Calculated properties

At the HSE06 level, Ca incorporated on the As sublattice in monoclinic As2Te3 (4i site, CN = 3 (Te), mean d = 2.67 Å) shows a nearest-neighbour Ca–Te distance, charge state +1 of 3.14 Å, a Ca dopant offset from the lattice site at q = +1 of 0.66 Å, a nearest-neighbour Ca–Te distance, charge state -1 of 3.09 Å and a Ca dopant offset from the lattice site at q = -1 of 0.82 Å.